Computed values

| compound | case | theory | remark | result |
|---|---|---|---|---|
| initially clean RuAl(110) after adsorption of 8.0 O atoms per nm² | 1.00 nm² surface cell | r²SCAN+rVV10 | a rebuilt layer, which a real surface needn't reach; from a provisional projection; r2SCAN+rVV10's magnetism here may be an artefact | mean ICOHP in the starting surface of the aluminum–ruthenium back bonds that remain intact, surface Al subsequently bonded to 2 added O -1.80 eV; post-modification mean ICOHP of surviving back bonds to Ru at surface Al bonded to 2 added O -1.66 eV |
| O-adsorbed Ru(10-10) (θ = 26.2 O/nm², initially adsorbate-free surface) | 0.92 nm² surface cell | r²SCAN+rVV10 | a rebuilt layer, which a real surface needn't reach; from a provisional projection; r2SCAN+rVV10's magnetism here may be an artefact | ⟨ICOHP⟩ of intact Ru–Ru back bonds, before modification, surface Ru sites taking up 1 added O -1.43 eV; post-modification mean ICOHP of surviving Ru-Ru back bonds at surface Ru bonded to 1 added O -1.55 eV |